Compound & System & Theory & Remark & Quadrupole coupling C_Q of ¹⁷O [MHz] \\
\hline
amorphous InGaZnO$_4$ with a low mass density of 5.24 g cm⁻³ & O atom (bonded to 2 In, 1 Ga and 1 Zn; 2.58 Å from the defect) at interstitial H (charge -1; as H on metal; nearest metals In at 1.8 Å, In at 1.9 Å, Zn at 2.8 Å, Zn at 3.0 Å and Zn at 3.3 Å) & LAK on r2SCAN geometries & such values missed their lab check; a learned potential made the glass; usually not the lowest form at this charge; includes a lasting rearrangement of the glass & 1.12 \\